Crystal  Symmetry  Method  Valence-band separation E_v1 − E_v2 [eV]
tetragonal RbK2AgO  P4/mmm, tetragonal  r²SCAN+rVV10  0.05
C4H8N2O3  P21/c  r²SCAN+rVV10  0.00
orthorhombic Ba2VN3  Cmcm, orthorhombic  r2SCAN meta-GGA  0.07
cubic Li2AgSb  F-43m, cubic  r2SCAN meta-GGA  0.00
trigonal Ca2PoI2  P-3m1, trigonal  r²SCAN+rVV10  0.00
monoclinic C7H6ClN3  P2_1/c, monoclinic  r²SCAN+rVV10  0.00
triclinic C10H8Br2N2Zn  P-1, triclinic  r²SCAN+rVV10  0.01
monoclinic Ba2CeThP4  P2/m, monoclinic  r²SCAN+rVV10  0.00
tetragonal Rb4SiS4  P4_2/nmc, tetragonal  r²SCAN+rVV10  0.00
monoclinic ZnSnSi2O6  C2/c, monoclinic  r2SCAN meta-GGA  0.46
metavariscite AlPO4·2H2O  -  r2SCAN meta-GGA  0.00
RbAgSeO4  P63  r2SCAN meta-GGA  0.00
C10H12N2O5  P21  r²SCAN+rVV10  0.02
triclinic C16H15ClN2O2S  P-1, triclinic  r²SCAN+rVV10  0.00
monoclinic Nd4S3Br6  C2/c, monoclinic  r²SCAN+rVV10  0.00
monoclinic C9H24Al2N2  P2/c, monoclinic  r²SCAN+rVV10  0.00